Simulation summary

HSE12 predicts that a (100)-oriented monoclinic potassium lithium zinc telluride KLiZnTe2 surface (C2/m, no. 12) (film 12.0 angstroms in thickness) has an ionization potential of 4.81 eV. DFT (PBEsol) gives the (101) surface of IrRh4In5 (P4/mmm) (12.2 Å film) a γ_surf of 1.97 J/m^2. DFT (r2SCAN) predicts that a (010)-oriented monoclinic Ba2N2At surface (C2/c, no. 15) (film 6.6 angstroms in thickness) has an electronic density of states near the Fermi level (within about 0.2 eV) of 0.280 states/eV per atom. PET-OMAD-S (machine-learned potential) predicts that trigonal silver aluminum sulfide (P3m1, no. 156) has a shear modulus (VRH average) of 25.77 GPa, an E_VRH of 70.24 GPa, a second-order elastic constant C11 of 123.0 GPa, a second-order elastic constant C12 of 57.26 GPa, a second-order elastic constant C13 of 58.35 GPa and a second-order elastic constant C33 of 188.8 GPa. hybrid DFT (HSE06) predicts that an Au atom occupying a Be lattice site (Au_Be) (site 1 of 3) in trigonal Be3Zn3SeTe5 (P3m1, no. 156) (substitution level 1/9) has a theoretical largest E_g near the Fermi energy of 1.826 eV and a theoretical E_LUMO − E_HOMO of 0.000 eV. hybrid DFT (HSE06) predicts that a (010)-oriented monoclinic magnesium cadmium mercury telluride MgCd3HgTe5 surface (Cm, no. 8) (film 6.9 angstroms in thickness) has a theoretical E_g^dir of 2.234 eV. r²SCAN-L predicts that a neutral Pd monovacancy (V_Pd) in tetragonal intermetallic Rh4PdAl5 (P4/mmm, no. 123) (40 atoms per supercell, pure elements as reference) (remark: doubtful: it includes the strain energy of another functional's geometry) has a formation enthalpy of 1.52 eV. HISS gives rhombohedral cadmium zinc telluride Cd5Zn2Te7 (R3m, no. 160) a theoretical largest E_g near the Fermi energy of 1.877 eV and a theoretical E_LUMO − E_HOMO of 1.877 eV.